Calculated properties

Q: What does r2SCAN meta-GGA give for Li4GeO4 (space group Cmcm) (at 600 K)?
A: The median free path (heat carriers) is 13 nm, the median speed (heat carriers) is 3.9 km/s and the median lifetime (heat carriers) is 3.1 ps.

Task: estimate the r2SCAN meta-GGA result for CaZnSi2N4 (space group I-4) (at 300 K).
Answer: median free path (heat carriers) 57 nm, median speed (heat carriers) 4.7 km/s and median lifetime (heat carriers) 11 ps

Q: What does r2SCAN meta-GGA give for monoclinic PdV2O6 (space group C2/c) (for T = 600 K)?
A: The median free path (heat carriers) is 2.8 nm, the median speed (heat carriers) is 2.7 km/s and the median lifetime (heat carriers) is 1.2 ps.

Task: estimate the r2SCAN meta-GGA result for tetragonal Al2MoO6 (space group P4_2/mnm) (for T = 300 K).
Answer: median free path (heat carriers) 31 nm, median speed (heat carriers) 4.5 km/s and median lifetime (heat carriers) 6.1 ps